Computed values

| formula | case | functional | remark | E_sol (bixbyite Y₂O₃ and H₂O consumed, monoclinic HfO₂ released) [eV per Y] |
|---|---|---|---|---|
| vacuum-separated Hf₀.₅Zr₀.₅O₂ (001) slab containing 6 cation planes and constructed from the non-centrosymmetric orthorhombic structure (space group Pca2_1) | polar axis c, Hf and Zr in alternate planes, 1×2 cell, with 2 × (OH⁻ added on the positive face and H⁺ added on the negative face), doped with 1 Y for Hf and 1 interstitial H per 53 Å² cell, dopants in the middle layers | LDA on r²SCAN+rVV10 geometries | not checked against measurements | -0.415 |